First-principles data

According to DFT-r2SCAN, Ni2GaP in P21/c has a min. internuclear distance of 2.211 angstrom.
At the DFT-HSE06 level, monoclinic SnZnPSb in Cc shows a min. internuclear distance of 2.395 angstrom.
According to DFT-HSE06, monoclinic GaBaLiP$_2$ in C2/m has a min. internuclear distance of 2.378 angstrom.
At the DFT-r2SCAN level, monoclinic Cu$_4$Au$_3$Rh in C2/m shows a min. internuclear distance of 2.621 angstrom.
According to DFT-HSE06, monoclinic AlBa$_2$LiS$_4$ in P2$_1$/m has a min. internuclear distance of 2.241 angstrom.
At the DFT-HSE06 level, monoclinic AlIn$_4$P$_2$Sb$_3$ in Cm shows a min. internuclear distance of 2.497 angstrom.
At the DFT-HSE06 level, monoclinic ordered Hg$_{0.5}$Zn$_{0.5}$Se in Cm shows a min. internuclear distance of 2.464 angstrom.
According to DFT-r2SCAN, monoclinic CuLa$_6$Se$_5$ in C2/m has a min. internuclear distance of 3.005 angstrom.
According to DFT-r2SCAN, monoclinic Au$_2$Pd$_8$Te in C2/m has a min. internuclear distance of 2.726 angstrom.
According to DFT-HSE06, monoclinic MnInF$_3$ in C2/m (remark: not the ground state) has a min. internuclear distance of 2.034 angstrom.
At the DFT-HSE06 level, monoclinic Sc$_3$NO$_3$ in P2$_1$/m shows a min. internuclear distance of 1.993 angstrom.
At the DFT-HSE06 level, monoclinic Mg$_6$SSe$_5$ in C2/m shows a min. internuclear distance of 2.649 angstrom.
At the DFT-HSE06 level, Sr2Nb2O7 in C2/m shows a min. internuclear distance of 1.821 angstrom.
According to DFT-r2SCAN, monoclinic Cr$_2$ScTe$_4$ in C2/m has a min. internuclear distance of 2.730 angstrom.
According to DFT-r2SCAN, monoclinic Sn$_2$SrBa$_2$Sb$_4$ in C2/m has a min. internuclear distance of 2.963 angstrom.
According to DFT-r2SCAN, monoclinic In$_2$Ag$_3$Au$_2$ in C2/m has a min. internuclear distance of 2.854 angstrom.